First-principles data

Formula  Space group  Case  Theory  Calculated energy gap [eV]  lab value
sulfur dioxide  Aea2  +0.8% uniaxial deformation along [100]  r2SCAN+D3(BJ)  2.85  -
Li2SnF6  P321  -  DFT (PBEsol)  5.40  -
Cu<sub>7</sub>Ni<sub>2</sub>  Immm  -  HSE06 hybrid DFT  0.00  -
BiSrK  P4/nmm  -  DD-RSH-CAM  1.30  -
TlSe-type GaInTe<sub>2</sub>  I4/mcm  +3% uniaxial deformation along [100], cell otherwise fixed  HSE06 hybrid DFT  0.32  -
TaZnAl2  I4/mmm  -  r2SCAN meta-GGA  0.00  -
CrCa<sub>2</sub>O<sub>4</sub>  I4/mmm  shear strain of +4.5% between the [110] and [001] directions  LAK  0.00  -
Ni<sub>2</sub>PbCl<sub>6</sub>  P-31m  -  PBEsol+DMFT  4.36  -
Zn<sub>2</sub>OCl<sub>2</sub>  Fddd  +1% uniaxial deformation along [001]  DFT-LDA  2.35  -
SnHfSr<sub>3</sub>O<sub>7</sub>  I4mm  -  DFT (PBEsol)  3.05  -
nitrogen dioxide  P-1  at 6 GPa  HSE06+D3  3.80  -
Na2Mg2AsP  P-4m2  on the lattice of Na2Cd2AsP  HSE06 hybrid DFT  1.86  -
C<sub>22</sub>H<sub>14</sub>N<sub>2</sub>  P2<sub>1</sub>/c  at 1.5 GPa  rVV10  1.95  -
GaMnInF<sub>6</sub>  P312  -  B3LYP  4.52  -
lithium gallium nitride  Ia-3  under biaxial strain of -3% in the (110) plane  WC  2.53  unstrained Li3GaN2 (Ia-3): optical gap = 4.15 eV (optical absorbance)
SnGeSe3  P-31m  -  HSEsol  0.00  -
Nb<sub>2</sub>LiKSe<sub>6</sub>  R3  -  DD-r2SCANH  1.25  -
ZnPdLa<sub>2</sub>O<sub>6</sub>  R-3  -  ωB97X  8.00  -
Cd<sub>5</sub>SnSeTe<sub>5</sub>  Pm  -  GW (G0W0 from r2SCAN)  0.84  -
Sn<sub>2</sub>Te<sub>3</sub>  P1  under biaxial strain of +1% in the (001) plane  DFT-LDA  0.24  -
VTi<sub>3</sub>C<sub>3</sub>N  R3m  -  r2SCAN meta-GGA  0.00  -
double perovskite InNaCs<sub>2</sub>Br<sub>6</sub>  -  -  DD-RSH-CAM  4.52  -
Ni<sub>3</sub>Ge  P6<sub>3</sub>/mmc  -  PBEsol+SOC  0.00  -
Al<sub>4</sub>CoPt<sub>2</sub>Ir  Cmmm  -  PBEsol+DMFT  0.00  -